Computed values

amorphous gallium-zinc oxide (5:1 Ga:Zn), O atom (bonded to 3 Ga at 1.88 to 1.89 Å), pristine, quenched model 5 by DFT (r2SCAN) (remark: such values missed their lab check; a learned potential made the glass) → oxygen-17 quadrupolar coupling C_Q 6.07 MHz, asymmetry parameter η of the electric field gradient tensor 0.23
free-standing rutile (P42/mnm) TiO2(110) slab with 6 cation layers, 2×1 cell, bare, 2 Y on Ti sites and 1 O vacancy per 38 Å² cell, dopants in the middle layers by one-shot HSE06 on r2SCAN+rVV10 orbitals and geometries (remark: not checked against measurements; the k-mesh can miss a band edge) → ionization potential (IP) at the face with the higher vacuum level 8.50 eV, lower of the two faces' vacuum levels minus the valence band edge energy 7.85 eV
initially bare cubic TaN(100), then modified (added O: 10.4 per nm²), recoil ejection of O from the surface, 9.677 eV primary knock-on atom O in the topmost position, 2 O–Ta bonds to the slab, directed along the normal toward vacuum, 0.77 nm² cell, 0 K, one simulation by r2SCAN molecular dynamics → change in potential energy ΔU at t = 5.14 fs 1.85 eV, change in potential energy ΔU at t = 11.28 fs 4.99 eV, change in potential energy ΔU at t = 19.58 fs 7.08 eV, change in potential energy ΔU at t = 30.57 fs 7.98 eV, change in potential energy ΔU at t = 44.23 fs 8.45 eV, change in potential energy ΔU at t = 60.1 fs 8.68 eV
bare Ir(111), band of the Ir-F stretch of F bonded to Ir and Mo (2 modes per cell) at the reacting site after the step MoF6 → MoF5* + F*, 1.0 nm² cell by rev-vdW-DF2 (remark: not checked against measurements; the product may have lower forms) → infrared intensity per cell for polarization perpendicular to the surface 6.7 km/mol
As2Se3 glass, reaction As-Se + HCl → As-Cl + H-Se of one molecule with one As-Se bond, attack on As bonded to 3 Se, cleaving one typical 2.41 Å bond to Se that bridges 2 As at 93° by PBE0-D3(BJ) on r2SCAN+rVV10 geometries (remark: not checked against measurements; a learned potential made the glass) → encounter complex energy relative to the infinitely separated molecule and glass 0.89 eV
bromine transfer to the surface (TiBr4* → TiBr3* + Br*) on Si-terminated C54-TiSi2(111) with an initial I adatom density of 5.9 nm⁻², simulation cell of 1.36 nm² in the surface plane by optB88-vdW//rev-vdW-DF2 (remark: the same calculation in rev-vdW-DF2 missed its lab check on clean surfaces' barriers; the layer has a lower arrangement that the search missed; the layer rearranges into a higher form than its reference, and a lower one may exist; any barrier to entering the layer is left out; only an estimate, as no saddle converged) → ETS − E(gas-phase reactant) -0.38 eV
the reaction CoH(PF3)4* → CoH(PF3)3* + PF3* on Si-terminated CoSi2(111) precovered with 6.1 Co per nm², 1.49 nm² cell by rev-vdW-DF2 (remark: this method missed its lab check on clean surfaces' barriers; the program warned about an electronic state; no saddle, as the path falls straight to the products; further bonds break past the saddle; the top lies below the separated reactants or products) → maximum energy along the proposed reaction path, relative to the gas-phase reactant -1.01 eV
amorphous Al2O3 between W(110) electrodes with 6.2 more O per nm², O atom (bonded to 2 Al at 1.77 to 1.87 Å and 1 W at 2.53 Å; bonded to the added W; 4.6 Å into the amorphous Al2O3 from the electrode's outer plane) at W on Al's site (2.4 Å into the amorphous Al2O3 from the electrode's outer plane) in a stack by r2SCAN ΔSCF (remark: atoms' shifts narrowly missed their lab check; one small model of the interface; the stack has a lower, rebuilt form; includes a wider rearrangement of the stack) → EB(O 1s, with defect) − EB(O 1s, same atom without defect) -2.17 eV
solid Cu(C14H20O2)2 (C14H20O2 has SMILES CC(C)(C)C1=CC=C(C(C)(C)C)C(=O)C1=O), molecular crystal, space group P21/c, Z = 2 in the primitive cell by rev-vdW-DF2 (remark: this method missed its lab check on differences between like compounds; this functional's sublimation energies depend on the pseudopotentials) → static energy of sublimation ΔE_sub, phonons and molecular vibrations excluded 168.2 kJ mol⁻¹, sublimation enthalpy at 298 K from the static energy with a −2RT correction 163.2 kJ mol⁻¹, E_coh (relative to isolated molecules at the in-crystal geometry) 171.5 kJ mol⁻¹, ΔE_intra (crystal conformation → relaxed gas-phase conformation) -3.4 kJ mol⁻¹
zincblende zinc sulfide (space group F-43m), W_Zn, μi = μi(pure element) for every species by r2SCAN with HSE06 band edges (remark: not checked against measurements) → defect formation energy with EF halfway between the VBM and CBM 4.04 eV, ground-state defect charge for EF − EV = Eg/2 1 e
amorphous InGaZnO4 with a surface OH density of 6.9 nm⁻², band of the Ga-O stretch of OH bonded to Ga (one mode per cell) at the reacting site before the step O-H* + O-SiMe2(NMe2)* → (O)2SiMe2* + HNMe2 (earlier: SiMe2(NMe2)2 binds at O-H and loses NMe2 as HNMe2), lateral cell size 1.2 nm² by r2SCAN+rVV10 (remark: not checked against measurements; one small patch, and a learned potential made the glass) → infrared intensity per cell for polarization perpendicular to the surface 12 km/mol
Si–Ge bond-breaking reaction in the etching of SiGe by aqueous OH⁻ with N(CH3)4⁺, modeled by the SiH(OH)2-GeH3 cluster, associative mechanism, 3 additional explicit waters, preformed etchant complex at 1 mol/L by ωB97M-V/SMD//B3LYP-D4 (remark: this method missed its lab check) → E_elec(PC) rel. to isolated reactants -171.8 kJ mol⁻¹